Simulation summary

LAK on r2SCAN geometries gives an O atom (neighbours Ga at 1.89 Å (which has 4 O), Zn at 2.02 Å (4 O), In at 2.24 Å (6 O), In at 2.35 Å (5 O); 3.54 Å from the defect) at an O vacancy with one H 3.7 Å away (charge +1; as H on metal; the missing O was bonded to 3 In and 1 Zn; the metals nearest to the vacant site are Zn at 1.6 Å, In at 2.1 Å, In at 2.6 Å, Zn at 3.0 Å and In at 3.0 Å) in a-In–Ga–Zn–O with cation ratio In:Ga:Zn = 5:1:3 (remark: such values missed their lab check; a learned potential made the glass; the sign means little, as η is near 1) a quadrupole coupling C_Q of ¹⁷O of 1.24 MHz and a field-gradient asymmetry η of 0.61.